DFT results

cubic LuSeCl in F-43m
functional: DFT (PBEsol)
static relative permittivity: 18.7